DFT results

Ti2SSe2Te [P3m1]
functional: r²SCAN+D3(BJ)
electronic density of states near the Fermi level (within about 0.2 eV): 0.325 states/eV per atom

Mg2CdZnO4 [R3m, no. 160]
functional: GGA-PBEsol
K0: 159 GPa

TiTaW2Mo4 [P4/mmm, no. 123]
functional: GGA-PBEsol
K0: 261 GPa

AgCu5 [P4/mmm, no. 123], at 20 GPa
functional: EAM (force field)
softest optical mode frequency at q = 0 (negative if unstable): 102.2 cm-1

AgCaCoH6 [F-43m]
functional: PET-OMat-S+D3(BJ) (machine-learned potential)
E_f: -0.29 eV atom⁻¹

Hf2ZrN4 [C2/m, no. 12]
functional: GLLB-SC
remark: doubtful
mh* (harmonic average over directions): 0.769 m_e

Cu2InGaS4 [I-4], +1.5% uniaxial strain along [110], other dimensions held
functional: LDA
strain energy Es: 1.854 meV/atom
axial stress under uniaxial loading (tensile positive): 2.059 GPa

A15 Mo3Sn, -1% biaxial strain in the (001) plane
functional: GGA-PBEsol
remark: without LO-TO splitting
highest Γ-point phonon frequency: 255 cm-1